SCAN run on TaVCSi (space group R3m, no. 160), under an applied pressure of 15 GPa finished: DOS near EF (about ±0.2 eV) = 0.866 states/eV per atom, average band velocity magnitude at EF = 3.517 10⁵ m/s